Simulation summary

Within r2SCAN on r2SCAN+rVV10 geometries, the reaction Si-N + HF → Si-F + H-N of one molecule with one Si-N bond in hydrogenated amorphous silicon carbonitride (a-SiCN:H, 39 at.% H, Si36N22C28H54 cell) (single typical site: bond length 1.72 Å, Si under attack with 3 N and 1 C neighbors, departing N with 1 H and 2 Si neighbors at 118° and 128° to the bond) (remark: not checked against measurements; the glass is a bond-switching model) is found to have an energy of the molecule beside the bond before it reacts (relative to the free gas and the empty glass) of -0.27 eV.

Within rev-vdW-DF2 on r2SCAN+rVV10 geometries, the reaction Si-O + CH3OH → Si-OCH3 + H-O of one molecule with one Si-O bond in organosilicate glass (SiCOH) with two methyl groups to three Si (modelled as Si27C18O45H54) (at one 1.62 Å bond picked as typical, with the attacked Si bonded to 4 O, and the leaving O to 2 Si at an angle of 139° to the bond) (remark: not checked against measurements; the glass is a bond-switching model) is found to have an energy of the molecule beside the bond before it reacts (relative to the free gas and the empty glass) of -0.47 eV.

The reaction Si-H + HF → Si-F + H2 of one molecule with one Si-H bond in amorphous SiC:H with a hydrogen content of 42 at.% (simulation cell Si40C44H60) (one representative scissile bond of 1.49 Å, first coordination shells: 2 H and 2 C around the attacked Si, 1 Si around the leaving H) was studied in rev-vdW-DF2 on r2SCAN+rVV10 geometries (remark: not checked against measurements; the glass is a bond-switching model), where its energy of the molecule beside the bond before it reacts (relative to the free gas and the empty glass) equals -0.35 eV.

Within rev-vdW-DF2 on r2SCAN+rVV10 geometries, the reaction Hf-O + CH3OH → Hf-OCH3 + H-O of one molecule with one Hf-O bond in HfO2 with an amorphous structure (single representative site, r(Hf–O) = 2.17 Å, 7 O on the attacked Hf, 4 Hf on the leaving O, angles to the bond 101°/106°/130°) (remark: not checked against measurements; a learned potential made the glass; other bonds change too; the search is unsure in glasses with a metal) is found to have an energy of the molecule beside the bond before it reacts (relative to the free gas and the empty glass) of 2.59 eV.

The reaction Si-Si + HF → Si-F + H-Si of one molecule with one Si-Si bond in amorphous hydrogenated silicon-rich nitride (SiN:H) with 13 atomic percent hydrogen (simulation cell Si52N56H16) (cleaving one typical 2.34 Å bond, attacked Si center with 3 N and 1 Si ligands, leaving Si with 3 N and 1 Si, angles to the bond at the leaving atom 94°, 101° and 129°) was studied in r2SCAN+rVV10 (remark: not checked against measurements; the glass is a bond-switching model), where its energy of the molecule beside the bond before it reacts (relative to the free gas and the empty glass) equals -0.37 eV.

Within r2SCAN+rVV10, the reaction P-O + H2 → P-H + H-O of one molecule with one P-O bond in Si32P4O74 supercell representing PSG with Si/P = 8 (single typical site: bond length 1.59 Å, P under attack with 4 O neighbors, departing O with 2 P neighbors and a bond angle of 133°) (remark: not checked against measurements; the glass is a bond-switching model) is found to have an energy of the molecule beside the bond before it reacts (relative to the free gas and the empty glass) of -0.09 eV.

The reaction Si-O + H2O → Si-OH + H-O of one molecule with one Si-O bond in densified vitreous SiO2 (single typical site: bond length 1.61 Å, Si under attack with 4 O neighbors, departing O with 2 Si neighbors and a bond angle of 143°) was studied in rev-vdW-DF2 on r2SCAN+rVV10 geometries (remark: not checked against measurements; the glass is a bond-switching model; other bonds change too), where its energy of the molecule beside the bond before it reacts (relative to the free gas and the empty glass) equals 0.48 eV.

Within PBE0-D3(BJ) on r2SCAN+rVV10 geometries, the reaction Si-H + H2S → Si-SH + H2 of one molecule with one Si-H bond in amorphous SiN:H network in which H makes up 20% of the atoms (Si44N62H26 cell) (one representative scissile bond of 1.48 Å, first coordination shells: 2 H and 2 N around the attacked Si, 1 Si around the leaving H) (remark: not checked against measurements; the glass is a bond-switching model; other bonds change too) is found to have an energy of the molecule beside the bond before it reacts (relative to the free gas and the empty glass) of 0.56 eV.

Within rev-vdW-DF2 on r2SCAN+rVV10 geometries, the reaction Si-O + HCl → Si-Cl + H-O of one molecule with one Si-O bond in Si42C10O64 model of amorphous silicon oxycarbide containing 9 at.% carbon and no hydrogen (for one 1.65 Å Si–O bond selected for low transition-state energy, attacked Si coordinated by 3 O and 1 C, leaving O by 2 Si, Si–O–Si angle 92°) (remark: not checked against measurements; the glass is a bond-switching model) is found to have an energy of the molecule beside the bond before it reacts (relative to the free gas and the empty glass) of -0.51 eV.

Within r2SCAN+rVV10, the reaction Si-C + NH3 → Si-NH2 + H-C of one molecule with one Si-C bond in amorphous SiBCN containing 8 atomic percent hydrogen (modeled as Si28B24N54C8H10) (representative scissile bond of 1.82 Å, attacked Si center bearing 3 N and 1 C, departing C bearing 2 B and 2 Si, angled 104°, 111° and 119° from that bond) (remark: not checked against measurements; the glass is a bond-switching model; other bonds change too; this glass's gap and easiest reactions may be those of defects) is found to have an energy of the molecule beside the bond before it reacts (relative to the free gas and the empty glass) of 8.32 eV.

The reaction B-O + H2 → B-H + H-O of one molecule with one B-O bond in Si28B6P4O75 glass (a borophosphosilicate with Si, B and P in the atomic proportions 14:3:2) (one site chosen for a low-lying TS, bond length 1.35 Å, attacked B neighbors: 3 O, leaving O neighbors: 1 B + 1 Si, B–O–Si angle: 134°) was studied in PBE0-D3(BJ) on r2SCAN+rVV10 geometries (remark: not checked against measurements; the glass is a bond-switching model), where its energy of the molecule beside the bond before it reacts (relative to the free gas and the empty glass) equals 0.14 eV.

Within PBE0-D3(BJ) on r2SCAN+rVV10 geometries, the reaction Si-OH + HCl → Si-Cl + H2O of one molecule with one Si-OH bond in SiO2 (amorphous, Si:OH = 6:1, model formula Si36O75H6) (attack at Si with 4 O nearest neighbors, breaking a typical 1.62 Å bond to O, which has 1 H and 1 Si as neighbors and a bond angle of 122°) (remark: not checked against measurements; the glass is a bond-switching model) is found to have an energy of the molecule beside the bond before it reacts (relative to the free gas and the empty glass) of -0.35 eV.